First-principles data

## Mg diffusion along the coincidence interface of Cu(111) with N-terminated wurtzite AlN(000-1), matched at 13:9 surface cells, rotated by 13.9°, AlN strained by -2.2% and -2.2%
PBEsol results
remark: the same calculation in r2SCAN missed its lab check; an idealized interface; the cell's two interfaces act on each other across the thin layer
sum of migration energy along [-101] and any defect formation energy: 1.31 eV
sum of migration energy along [1-21] and any defect formation energy: 1.31 eV
minimum activation energy over directions, referenced to bulk diffusion: -0.57 eV
segregation-corrected activation energy difference, Qgb + E_seg − Q_bulk (easiest direction): -2.59 eV

## Au diffusion along the Σ5 (310)[001] symmetric tilt grain boundary in fcc Rh
r²SCAN results
remark: this method missed its lab check; may depend on the cell's width
sum of migration energy along [001] and any defect formation energy: 1.97 eV
sum of migration energy along [1-30] and any defect formation energy: 2.11 eV
minimum activation energy over directions, referenced to bulk diffusion: -1.47 eV
segregation-corrected activation energy difference, Qgb + E_seg − Q_bulk (easiest direction): -2.11 eV

## N diffusion along the symmetrical [1-10] tilt boundary (Σ = 3, (111) boundary plane) in face-centred cubic Cu
r²SCAN results
remark: this method missed its lab check
sum of migration energy along [1-10] and any defect formation energy: 1.08 eV
sum of migration energy along [11-2] and any defect formation energy: 1.08 eV
minimum activation energy over directions, referenced to bulk diffusion: 0.00 eV
segregation-corrected activation energy difference, Qgb + E_seg − Q_bulk (easiest direction): -0.09 eV

## hydrogen grain-boundary diffusion along the CSL Σ5 (310)[001] symmetric tilt boundary in face-centred cubic gold
PBEsol results
remark: the same calculation in r2SCAN missed its lab check
sum of migration energy along [001] and any defect formation energy: 0.11 eV
sum of migration energy along [1-30] and any defect formation energy: 0.20 eV
minimum activation energy over directions, referenced to bulk diffusion: -0.01 eV
segregation-corrected activation energy difference, Qgb + E_seg − Q_bulk (easiest direction): -0.39 eV

## intragranular diffusion of Cl in bulk Ru
RPBE results
remark: the same calculation in r2SCAN missed its lab check
Arrhenius activation energy for diffusion, including any point-defect formation term: 3.82 eV

## Pt diffusion along the coincidence interface of Rh(111) with Al-terminated α-Al2O3(0001), matched at 3:1 surface cells, rotated by 30°, Al2O3 strained by -2.2% and -2.2%
PBEsol results
remark: the same calculation in r2SCAN missed its lab check; an idealized interface; the cell's two interfaces act on each other across the thin layer
sum of migration energy along [-101] and any defect formation energy: 2.75 eV
sum of migration energy along [1-21] and any defect formation energy: 2.75 eV
minimum activation energy over directions, referenced to bulk diffusion: -1.23 eV
segregation-corrected activation energy difference, Qgb + E_seg − Q_bulk (easiest direction): -1.21 eV

## C diffusion along the Σ = 5 symmetrical [001] tilt boundary on the (210) plane in body-centred cubic W
r²SCAN results
remark: this method missed its lab check; may depend on the cell's width
sum of migration energy along [001] and any defect formation energy: 1.13 eV
minimum activation energy over directions, referenced to bulk diffusion: -0.48 eV
segregation-corrected activation energy difference, Qgb + E_seg − Q_bulk (easiest direction): -3.35 eV

## gallium diffusion along the coincidence-site-lattice interface between copper (111) and nitrogen-terminated TiN(111), matched at 4:3 surface cells, rotated by 30°, TiN strained by -2.4% and -2.4%
r²SCAN results
remark: this method missed its lab check; an idealized interface
sum of migration energy along [-101] and any defect formation energy: 0.86 eV
sum of migration energy along [1-21] and any defect formation energy: 0.86 eV
minimum activation energy over directions, referenced to bulk diffusion: -1.01 eV
segregation-corrected activation energy difference, Qgb + E_seg − Q_bulk (easiest direction): -0.99 eV

## P transport along the coincidence interface of Ir(111) with SiO2(0001) (α-quartz, O-terminated), matched at 13:4 surface cells, rotated by 13.9°, SiO2 strained by -0.4% and -0.4%
RPBE results
remark: the same calculation in r2SCAN missed its lab check; an idealized interface; metastable, as the host can rebuild around the defect
sum of migration energy along [-101] and any defect formation energy: 1.57 eV
sum of migration energy along [1-21] and any defect formation energy: 1.57 eV
minimum activation energy over directions, referenced to bulk diffusion: -0.48 eV
segregation-corrected activation energy difference, Qgb + E_seg − Q_bulk (easiest direction): -3.89 eV

## Ga transport along the coincidence interface of Rh(111) with SiO2(0001) (α-quartz, O-terminated), matched at 13:4 surface cells, rotated by 13.9°, SiO2 strained by -1.5% and -1.5%
r²SCAN results
remark: this method missed its lab check; an idealized interface
sum of migration energy along [-101] and any defect formation energy: 1.56 eV
sum of migration energy along [1-21] and any defect formation energy: 1.56 eV
minimum activation energy over directions, referenced to bulk diffusion: -1.81 eV
segregation-corrected activation energy difference, Qgb + E_seg − Q_bulk (easiest direction): -2.48 eV

## H diffusion along the (11-21)[1-100] symmetric tilt grain boundary in hcp Ti
RPBE results
remark: the same calculation in r2SCAN missed its lab check
sum of migration energy along [1-100] and any defect formation energy: 0.31 eV
sum of migration energy along [11-2-6] and any defect formation energy: 0.31 eV
minimum activation energy over directions, referenced to bulk diffusion: -0.15 eV
segregation-corrected activation energy difference, Qgb + E_seg − Q_bulk (easiest direction): 0.35 eV

## Mg lattice diffusion in bcc Mo
r²SCAN results
remark: this method missed its lab check
Arrhenius activation energy for diffusion, including any point-defect formation term: 4.31 eV

## C diffusion along the coincidence interface of Ru(0001) with N-terminated wurtzite AlN(000-1), matched at 4:3 surface cells, rotated by 30°, AlN strained by 0.5% and 0.5%
PBEsol results
remark: the same calculation in r2SCAN missed its lab check; an idealized interface
sum of migration energy along [2-1-10] and any defect formation energy: 1.68 eV
sum of migration energy along [01-10] and any defect formation energy: 1.68 eV
minimum activation energy over directions, referenced to bulk diffusion: 0.10 eV
segregation-corrected activation energy difference, Qgb + E_seg − Q_bulk (easiest direction): -0.50 eV

## tantalum diffusion along the coincidence-site-lattice interface between iridium (111) and titanium-terminated TiN(111), matched at 16:13 surface cells, rotated by 13.9°, TiN strained by 0.8% and 0.8%
r²SCAN results
remark: this method missed its lab check; an idealized interface; metastable, as the host can rebuild around the defect
sum of migration energy along [-101] and any defect formation energy: 3.85 eV
sum of migration energy along [1-21] and any defect formation energy: 3.85 eV
minimum activation energy over directions, referenced to bulk diffusion: -0.53 eV
segregation-corrected activation energy difference, Qgb + E_seg − Q_bulk (easiest direction): -0.32 eV

## S diffusion along the symmetrical [1-10] tilt boundary (Σ = 3, (111) boundary plane) in face-centred cubic Ir
PBEsol results
remark: the same calculation in r2SCAN missed its lab check
sum of migration energy along [1-10] and any defect formation energy: 3.06 eV
sum of migration energy along [11-2] and any defect formation energy: 3.06 eV

## H diffusion along the coincidence interface of Cu(111) with C-terminated 3C-SiC(-1-1-1), matched at 13:9 surface cells, rotated by 13.9°, SiC strained by -1.4% and -1.4%
r²SCAN results
remark: this method missed its lab check; an idealized interface
sum of migration energy along [-101] and any defect formation energy: 0.79 eV
sum of migration energy along [1-21] and any defect formation energy: 0.79 eV
minimum activation energy over directions, referenced to bulk diffusion: 0.43 eV
segregation-corrected activation energy difference, Qgb + E_seg − Q_bulk (easiest direction): -0.06 eV

## Ge self-diffusion in bulk diamond-cubic Ge, charge 0
r²SCAN results
remark: not checked against measurements
Arrhenius activation energy for diffusion, including any point-defect formation term: 3.21 eV

## Ti diffusion along the Mo(110)/β-Si3N4(0001) coincidence interface, matched at 15:2 surface cells, rotated by 19.5°, Si3N4 strained by 3.6% and 1.5%
r²SCAN results
remark: this method missed its lab check; an idealized interface
sum of migration energy along [-111] and any defect formation energy: 4.03 eV
sum of migration energy along [1-12] and any defect formation energy: 4.03 eV
minimum activation energy over directions, referenced to bulk diffusion: -0.53 eV
segregation-corrected activation energy difference, Qgb + E_seg − Q_bulk (easiest direction): -1.19 eV

## palladium diffusion along the coincidence-site-lattice interface between rhodium (111) and titanium-terminated TiN(111), matched at 16:13 surface cells, rotated by 13.9°, TiN strained by -0.4% and -0.4%
RPBE results
remark: the same calculation in r2SCAN missed its lab check; an idealized interface; metastable, as the host can rebuild around the defect
sum of migration energy along [-101] and any defect formation energy: 2.93 eV
sum of migration energy along [1-21] and any defect formation energy: 2.93 eV
minimum activation energy over directions, referenced to bulk diffusion: -0.38 eV
segregation-corrected activation energy difference, Qgb + E_seg − Q_bulk (easiest direction): -0.54 eV

## Ag diffusion along the coincidence interface of Cu(111) with Ta-terminated trigonal Ta2N(0001), matched at 13:9 surface cells, rotated by 13.9°, Ta2N strained by -1.2% and -1.2%
r²SCAN results
remark: this method missed its lab check; an idealized interface
sum of migration energy along [-101] and any defect formation energy: 1.65 eV
sum of migration energy along [1-21] and any defect formation energy: 1.65 eV
minimum activation energy over directions, referenced to bulk diffusion: -0.15 eV
segregation-corrected activation energy difference, Qgb + E_seg − Q_bulk (easiest direction): -0.31 eV

## diffusion of H along the Ir(111)–α-Al2O3(0001) coincidence boundary, Al2O3 being Al-terminated, matched at 3:1 surface cells, rotated by 30°, Al2O3 strained by -1.1% and -1.1%
r²SCAN results
remark: this method missed its lab check; an idealized interface; the cell's two interfaces act on each other across the thin layer
sum of migration energy along [-101] and any defect formation energy: 0.22 eV
sum of migration energy along [1-21] and any defect formation energy: 0.22 eV

## Sn diffusion along the Cu(111)/β-Si3N4(0001) coincidence interface, matched at 9:1 surface cells, rotated by 0°, Si3N4 strained by -0.3% and -0.3%
PBEsol results
remark: the same calculation in r2SCAN missed its lab check; an idealized interface
sum of migration energy along [-101] and any defect formation energy: 1.74 eV
sum of migration energy along [1-21] and any defect formation energy: 1.74 eV

## boundary diffusion of W along the commensurate (coincidence) Rh(111)/3C-SiC(111) interface, Si termination, matched at 4:3 surface cells, rotated by 30°, SiC strained by 0.7% and 0.7%
PBEsol results
remark: the same calculation in r2SCAN missed its lab check; an idealized interface
sum of migration energy along [-101] and any defect formation energy: 4.01 eV
sum of migration energy along [1-21] and any defect formation energy: 4.01 eV
minimum activation energy over directions, referenced to bulk diffusion: -0.43 eV
segregation-corrected activation energy difference, Qgb + E_seg − Q_bulk (easiest direction): -0.50 eV

## Si diffusion along the coincidence interface of Cu(111) with bcc Ta(110), matched at 14:10 surface cells, rotated by 10.2°, Ta strained by 3.1% and -2.7%
PBEsol results
remark: the same calculation in r2SCAN missed its lab check; an idealized interface; may depend on the cell's width
sum of migration energy along [-101] and any defect formation energy: 1.52 eV
sum of migration energy along [1-21] and any defect formation energy: 1.52 eV
minimum activation energy over directions, referenced to bulk diffusion: -0.35 eV
segregation-corrected activation energy difference, Qgb + E_seg − Q_bulk (easiest direction): -0.68 eV

## Co diffusion along the coincidence interface of Cu(111) with two sheets of graphene, matched at 12:13 surface cells, rotated by 16.1°, graphene strained by -1.5% and -1.5%
r2SCAN+rVV10 results
remark: the same calculation in r2SCAN missed its lab check; an idealized interface
sum of migration energy along [-101] and any defect formation energy: 1.17 eV
sum of migration energy along [1-21] and any defect formation energy: 1.17 eV
minimum activation energy over directions, referenced to bulk diffusion: -0.94 eV
segregation-corrected activation energy difference, Qgb + E_seg − Q_bulk (easiest direction): -0.93 eV

## Nb self-diffusion along the Σ3 (112)[1-10] symmetric tilt grain boundary in bcc Nb
RPBE results
remark: the same calculation in r2SCAN missed its lab check
sum of migration energy along [1-10] and any defect formation energy: 2.93 eV
sum of migration energy along [11-1] and any defect formation energy: 2.70 eV

## F diffusion along the Mo(110)/Ti-terminated TiN(111) coincidence interface, matched at 14:13 surface cells, rotated by 0.8°, TiN strained by 0.2% and -2.7%
r²SCAN results
remark: this method missed its lab check; an idealized interface
sum of migration energy along [-111] and any defect formation energy: 1.39 eV
sum of migration energy along [1-12] and any defect formation energy: 1.39 eV
minimum activation energy over directions, referenced to bulk diffusion: 0.82 eV
segregation-corrected activation energy difference, Qgb + E_seg − Q_bulk (easiest direction): -2.22 eV

## Sn diffusion along the coincidence interface of Cu(111) with O-terminated α-quartz SiO2(0001), matched at 4:1 surface cells, rotated by 0°, SiO2 strained by 2.8% and 2.8%
RPBE results
remark: the same calculation in r2SCAN missed its lab check; an idealized interface
sum of migration energy along [-101] and any defect formation energy: 1.18 eV
sum of migration energy along [1-21] and any defect formation energy: 1.18 eV
minimum activation energy over directions, referenced to bulk diffusion: -0.28 eV
segregation-corrected activation energy difference, Qgb + E_seg − Q_bulk (easiest direction): -0.82 eV